First-principles data

Crystal, System, Theory, Remark, Result
"Si3H8* → SiH3SiHSiH3* + H* elementary reaction on Si-terminated IrSi ((011) facet, axes b < a < c) with an F precoverage of 5.1 per nm²", slab area 1.57 × 10⁻¹⁴ cm² per cell, r²SCAN+rVV10//rev-vdW-DF2, not checked against measurements; an adsorbed state may be short-lived; it may split as it lands; a bond is so stretched that an adsorbate may be little more than its pieces, reaction energy at infinite separation of the adsorbed species -2.51 eV
amorphous oxide of Ga and Zn in the atomic ratio 5:1, "O atom (bonded to 3 Ga; 2.62 Å from the defect) (the higher in coupling of 2 such) at interstitial H (charge -1; as H on metal; nearest metals Ga at 1.6 Å, Ga at 2.6 Å, Ga at 2.7 Å, Ga at 2.8 Å and Zn at 2.9 Å)", LAK on r²SCAN geometries, such values missed their lab check; a learned potential made the glass; usually not the lowest form at this charge, ¹⁷O quadrupole coupling constant (C_Q) 4.63 MHz
amorphous oxide of In and Ga in the atomic ratio 1:5, "O atom (bonded to 1 In and 2 Ga; 3.49 Å from the defect) at an O vacancy holding one H (charge -1; as H on metal; the missing O was bonded to 1 In and 2 Ga; nearest metals Ga at 1.6 Å, In at 1.7 Å, Ga at 2.2 Å, Ga at 3.3 Å and In at 3.4 Å)", DFT-r2SCAN, "such values missed their lab check; a learned potential made the glass; metals trap two of the electrons, and in HSE06 such forms are almost never as stable as charge +1; includes a lasting rearrangement of the glass", ¹⁷O quadrupole coupling constant (C_Q) -5.00 MHz; quadrupolar asymmetry 0.88
SiH3F adsorbed on Si-terminated ZrSi2(021) (c < a < b), -, rev-vdW-DF2, -, ΔZPE of adsorption 0.02 eV; Bader net charge Q_ads -0.12 e; change in work function due to adsorption of one adsorbate per 0.92 nm² 0.26 eV; highest unscaled harmonic adsorbate frequency ω_max 2210 cm-1